DFT results

Ag6P2Te7S (space group Pm) / SCAN+rVV10 (remark: doubtful: it includes the strain energy of another functional's geometry) / mixing energy relative to Ag3PS4 and Ag3PTe4 in the Pmn21 structure 9.836 meV atom⁻¹